r2SCAN run on tetragonal ZnGa4 [P4/mmm, tetragonal] finished: optical dielectric constant (real part, 633 nm) = -40, ε2 at 633 nm = 30
r2SCAN run on orthorhombic HfCu2Au [Pmmn, orthorhombic] finished: optical dielectric constant (real part, 633 nm) = 5.2, ε2 at 633 nm = 16
r2SCAN run on MgIrGa [I212121] finished: optical dielectric constant (real part, 633 nm) = -4.6, ε2 at 633 nm = 12
r2SCAN run on tetragonal Ti4FeIr5 [P4/mmm, tetragonal] finished: optical dielectric constant (real part, 633 nm) = 13, ε2 at 633 nm = 20
r2SCAN run on Nb3VMo8 [Immm] finished: optical dielectric constant (real part, 633 nm) = -0.14, ε2 at 633 nm = 27
r2SCAN run on hexagonal AgAu4Bi [P6/mmm, hexagonal] finished: optical dielectric constant (real part, 633 nm) = -8.2, ε2 at 633 nm = 12
r2SCAN run on orthorhombic Sr4GaGe3 [Pmm2, orthorhombic] finished: optical dielectric constant (real part, 633 nm) = 11, ε2 at 633 nm = 12
r2SCAN run on monoclinic CaIn6Ga2 [C2/m, monoclinic] finished: optical dielectric constant (real part, 633 nm) = -32, ε2 at 633 nm = 23
r2SCAN run on cubic InRh5S8 [F-43m, cubic] finished: optical dielectric constant (real part, 633 nm) = 8.3, ε2 at 633 nm = 17
r2SCAN run on ScMgCu4In2 [P4/mmm] finished: optical dielectric constant (real part, 633 nm) = -6.8, ε2 at 633 nm = 24
r2SCAN run on orthorhombic Sr4Pd3Cu [Pmm2, orthorhombic] finished: optical dielectric constant (real part, 633 nm) = -1.5, ε2 at 633 nm = 12
r2SCAN run on tetragonal Sc4IrIn3 [P4/mmm, tetragonal] finished: optical dielectric constant (real part, 633 nm) = 4.3, ε2 at 633 nm = 17
r2SCAN run on orthorhombic LaRuAl4 [Pmma, orthorhombic] finished: optical dielectric constant (real part, 633 nm) = 3.6, ε2 at 633 nm = 22
r2SCAN+rVV10 run on rhombohedral La8P3NSe4 [R-3m, rhombohedral] finished: optical dielectric constant (real part, 633 nm) = 4.1, ε2 at 633 nm = 0.92
r2SCAN run on monoclinic Ca4Pd3 [C2/m, monoclinic] finished: optical dielectric constant (real part, 633 nm) = -6.2, ε2 at 633 nm = 7.1
r2SCAN run on Pt2RhAl [Fmmm] finished: optical dielectric constant (real part, 633 nm) = 1.5, ε2 at 633 nm = 28
r2SCAN run on tetragonal Hf2Pd2Sn [P4/mbm, tetragonal] finished: optical dielectric constant (real part, 633 nm) = 6.8, ε2 at 633 nm = 21
r2SCAN run on Sc2NbRu3 [Cmmm] finished: optical dielectric constant (real part, 633 nm) = 9.3, ε2 at 633 nm = 29
r2SCAN run on AgAu5 [P4/mmm] finished: optical dielectric constant (real part, 633 nm) = -12, ε2 at 633 nm = 1.4
r2SCAN run on tetragonal Pd7InSb2As2 [I4/mmm, tetragonal] finished: optical dielectric constant (real part, 633 nm) = -13, ε2 at 633 nm = 21
r2SCAN run on orthorhombic ordered YAs0.25P0.75 [Cmmm, orthorhombic] finished: optical dielectric constant (real part, 633 nm) = 7.9, ε2 at 633 nm = 10
r2SCAN run on tetragonal ScHf3Ni12 [P4/mmm, tetragonal] finished: optical dielectric constant (real part, 633 nm) = 10, ε2 at 633 nm = 44
r2SCAN run on hexagonal Ca2IrZn3 [P63/mmc, hexagonal] finished: optical dielectric constant (real part, 633 nm) = -7.9, ε2 at 633 nm = 13
r2SCAN run on tetragonal Mg4AuIn3 [P4/mmm, tetragonal] finished: optical dielectric constant (real part, 633 nm) = -30, ε2 at 633 nm = 17